Cs4Sn9 (I4mm), treated as non-magnetic
functional: PBE
ΔEf: -0.3 eV/atom

Mg5CdS6 (P31m)
functional: r2SCANh
ΔEf: -1.5 eV/atom

LiPdTl2Bi2 (F222)
functional: PBE
ΔEf: -0.2 eV/atom

AcCl2F (P21/m)
functional: optB86b-vdW
ΔEf: -3.3 eV/atom

K2Sn(NH2)6 (R-3)
functional: r2SCAN
ΔEf: -0.4 eV/atom

Cs4CuHgO4 (C2/c)
functional: r2SCAN+rVV10
ΔEf: -1.1 eV/atom

P2O2Cl2F2 (P21/m)
functional: r2SCAN+rVV10
ΔEf: -1.9 eV/atom

AsCs2Rb (F-43m)
functional: r2SCAN
ΔEf: -0.4 eV/atom

RuSeTe (P2/m)
functional: r2SCAN
ΔEf: -0.4 eV/atom

Na2NiCoO4 (P2/m)
functional: r2SCAN
ΔEf: -1.5 eV/atom

τ-boride B6Co21V2
functional: r2SCAN
ΔEf: -0.2 eV/atom

SbPO2F4 (C2)
functional: r2SCAN+D4
ΔEf: -2.5 eV/atom

BiI3Sr3 (Pm-3m)
functional: PBE
ΔEf: -1.5 eV/atom

LiCoH3 (Pm-3m), no spin
functional: r2SCAN
ΔEf: -0.2 eV/atom

AgAs2La (Imm2)
functional: r2SCAN+rVV10
ΔEf: -1.0 eV/atom

K2S4TlV (I-42m)
functional: r2SCAN
ΔEf: -1.1 eV/atom

BeCoNa2O4 (Pc)
functional: r2SCAN
ΔEf: -1.8 eV/atom

FePt3V2 (Cmmm)
functional: r2SCAN
ΔEf: -0.6 eV/atom

ClSTa (R3m)
functional: r2SCAN+rVV10
ΔEf: -1.4 eV/atom

BiLiSbY (P4/nmm), treated as non-magnetic
functional: r2SCAN
ΔEf: -0.8 eV/atom

Zn2Ga (P-3m1)
functional: r2SCAN
ΔEf: 0.1 eV/atom

BEuInS3 (C2/m)
functional: r2SCAN+rVV10
ΔEf: -1.0 eV/atom

Ca3IrLa3Lu3 (P63/mmc)
functional: r2SCAN
ΔEf: -0.2 eV/atom

Co3IrS8 (R-3)
functional: r2SCAN
ΔEf: -0.5 eV/atom

CoO6SbSr2 (R-3), treated as non-magnetic
functional: PBE
ΔEf: -1.9 eV/atom

CoCu2O3 (Pmmn)
functional: r2SCAN
ΔEf: -0.8 eV/atom

RhPS (P213)
functional: r2SCAN
ΔEf: -0.9 eV/atom

Ca2UMoO6 (P21/c)
functional: r2SCAN+U
ΔEf: -3.2 eV/atom

KLi5P2 (R-3m)
functional: r2SCAN
ΔEf: -0.7 eV/atom

BeCl3Li (Cc)
functional: r2SCAN0
ΔEf: -1.8 eV/atom

Cl6FeZr (P-31c)
functional: r2SCAN+U+rVV10
ΔEf: -1.8 eV/atom

AuORb3 (R-3c)
functional: r2SCAN
ΔEf: -0.8 eV/atom